DFT results

AlAs (F-43m) with a substitutional zinc concentration of 1.4×10²¹ cm⁻³ (6.25% of the aluminum sublattice), periodic array of neutral dopants, at the undoped r2SCAN lattice, site symmetry -43m by r²SCAN (remark: not checked against measurements) → mean nearest-neighbour distance of zinc 2.454 Å, off-centre displacement of zinc 0.00 Å, mean nearest-neighbour distance at the substitution site in the pristine host 2.459 Å